[SevenNet-l3i5 (machine-learned potential)] Li5TlO4 (P2/m): bulk modulus K = 73 GPa
[PET-OMAD-S (machine-learned potential)] GaKTe₂ (I4/mcm, tetragonal): bulk modulus K = 21 GPa
[PET-OMat-S (machine-learned potential)] InCuNi₂ (I4/mmm, tetragonal): bulk modulus K = 143 GPa
[PBEsol] AlGaInN₃ (Cmc2₁, orthorhombic): bulk modulus K = 172 GPa
[PBEsol] La3Y3Zn3Al2Ga (Imm2): bulk modulus K = 60 GPa
[PBEsol] Ru3Ni (P-6m2): bulk modulus K = 307 GPa
[PET-OMAD-S (machine-learned potential)] CsMg4As3 (P4/mmm): bulk modulus K = 28 GPa
[MACE-MPA-0 (machine-learned potential)] AlNaSe₂ (R3̄m, rhombohedral): bulk modulus K = 48 GPa
[PBEsol] Ag₈B₃C (Pm3̄m, cubic): bulk modulus K = 141 GPa
[PBEsol] Co3IrSb4Te4 (R3): bulk modulus K = 117 GPa
[PBEsol] InCoIrTi (F4̄3m, cubic): bulk modulus K = 200 GPa
[HSE06+D3(BJ)] In2Ga2S3Te (Cm): bulk modulus K = 36 GPa
[SG4] GaIn₅As₂Sb₄ (P3m1, trigonal): bulk modulus K = 47 GPa
[PET-OMAD-S (machine-learned potential)] Ga₄BSb₅ (Imm2, orthorhombic): bulk modulus K = 55 GPa
[PET-OMat-S (machine-learned potential)] SnCdCu₂Te₃S (Cm, monoclinic): bulk modulus K = 47 GPa
[HSE06] Ba₂SbZnN (P4/mmm, tetragonal): bulk modulus K = 43 GPa
[PET-MAD-S 1.6 (machine-learned potential)] NaKO₆At₂ (R3, rhombohedral): bulk modulus K = 45 GPa
[LC-ωPBE] Cd3HgS3Te (R3m): bulk modulus K = 65 GPa
[PET-OMAD-S (machine-learned potential)] MgKTeI (P3m1, trigonal): bulk modulus K = 21 GPa
[HSE06] YRhCuZn (F-43m): bulk modulus K = 104 GPa
[PBEsol] Zn2Hg3STe4 (Cm): bulk modulus K = 47 GPa
[PET-OMAD-S (machine-learned potential)] NaIr3B (P6/mmm): bulk modulus K = 211 GPa
[PBEsol] ordered Cs₀.₄Li₀.₆At (C2/m, monoclinic): bulk modulus K = 11 GPa
[SevenNet-l3i5 (machine-learned potential)] TiZr₂HfN₄ (Pmmm, orthorhombic): bulk modulus K = 244 GPa